one adsorbed S atom on an Ta(110) substrate | r²SCAN+rVV10 (remark: this method missed its lab check on barriers) | hopping diffusion barrier in the easiest direction: 0.715 eV
Ru on Mo(110)-supported pseudomorphic bilayer Cu (one adatom) | r²SCAN+rVV10 (remark: not checked against measurements; the search for paths was incomplete; a lower route may have been missed; the adatom is metastable, as it's lower once it enters or rearranges the surface; it may sink or react before it hops; the adatom is partly embedded, or the surface buckles under it; probably depends on the cell's size; functionals disagree on its spin; the added element's arrangement is assumed) | hopping diffusion barrier in the easiest direction: 0.405 eV
one adsorbed Zn atom on an Rh(111) substrate | PBEsol (remark: the same calculation in r2SCAN+rVV10 missed its lab check on barriers) | hopping diffusion barrier in the easiest direction: 0.112 eV
Ni/ML-WS2 (single adatom) at 3% biaxial tension | PBEsol (remark: the same calculation in r2SCAN+rVV10 missed its lab check on barriers) | hopping diffusion barrier in the easiest direction: 0.879 eV
single Co adatom on the Ru(0001) surface whose outermost layer is one-quarter Mg | r²SCAN+rVV10 (remark: not checked against measurements; the slab's magnetism may be an artefact; the added element's arrangement is assumed) | hopping diffusion barrier in the easiest direction: 1.032 eV | barrier for exchange with a surface atom: 1.964 eV
a single Ti adatom on monolayer h-BN under 1.5% of biaxial tension | rev-vdW-DF2 (remark: the same calculation in r2SCAN+rVV10 missed its lab check on barriers; a closer site of lower spin may have been missed) | hopping diffusion barrier in the easiest direction: 0.209 eV
one adsorbed Nb atom on an W(100) substrate | r²SCAN+rVV10 (remark: this method missed its lab check on barriers; the slab's magnetism may be an artefact) | hopping diffusion barrier in the easiest direction: 1.547 eV | hopping diffusion barrier in the second easiest direction: 2.199 eV | barrier for exchange with a surface atom: 2.228 eV
one adsorbed Na atom on an Ag(111) substrate | RPBE (remark: the same calculation in r2SCAN+rVV10 missed its lab check on barriers) | hopping diffusion barrier in the easiest direction: 0.011 eV
a single In adatom on bare TiC(100) | RPBE (remark: the same calculation in r2SCAN+rVV10 missed its lab check on barriers) | hopping diffusion barrier in the easiest direction: 0.147 eV
a single B adatom on Au(111) | r²SCAN+rVV10 (remark: this method missed its lab check on barriers) | hopping diffusion barrier in the easiest direction: 0.167 eV
Au on 1L 1T-HfSe2 (one adsorbed atom) | HSE06//r²SCAN+rVV10 (remark: the same calculation in r2SCAN+rVV10 missed its lab check on barriers; the program warned about an electronic state; may depend on the cell and k-mesh) | hopping diffusion barrier in the easiest direction: 0.168 eV
one adsorbed Bi atom on an Al(110) substrate | RPBE (remark: the same calculation in r2SCAN+rVV10 missed its lab check on barriers) | hopping diffusion barrier in the easiest direction: 0.576 eV | hopping diffusion barrier in the second easiest direction: 0.612 eV | barrier for exchange with a surface atom: 0.639 eV
isolated Cl adatom on the clean, W-terminated WC(0001) surface | rev-vdW-DF2 (remark: the same calculation in r2SCAN+rVV10 missed its lab check on barriers) | hopping diffusion barrier in the easiest direction: 0.632 eV
Os on 1L 1T-ZrS2 (one adsorbed atom) | rev-vdW-DF2 (remark: the same calculation in r2SCAN+rVV10 missed its lab check on barriers) | hopping diffusion barrier in the easiest direction: 0.720 eV
one adsorbed Pd atom on an Hf(0001) substrate | r²SCAN+rVV10 (remark: this method missed its lab check on barriers; the slab's magnetism may be an artefact) | hopping diffusion barrier in the easiest direction: 0.281 eV
isolated aluminum adatom on the (111) surface of platinum subjected to 3% tensile biaxial strain | r²SCAN+rVV10 (remark: not checked against measurements; the slab's magnetism may be an artefact) | hopping diffusion barrier in the easiest direction: 0.276 eV | barrier for exchange with a surface atom: 0.691 eV